Cl4PuSr in #15; r2SCAN+rVV10; electron effective mass me* along the c direction 0.79 m_0
B11 TiAu in P4/nmm; r²SCAN; mean atoms-in-molecules (AIM) basin volume for Ti 12.4 Å^3; mean atoms-in-molecules (AIM) basin volume for Au 21.3 Å^3
FeMnP2Zr in #119; r²SCAN; V/N 12.9 Å³/atom
Cl6CoPt in #15; r2SCAN+U+rVV10; magnitude of the spin contribution to the cobalt magnetic moment in the presence of SOC 2.67 μB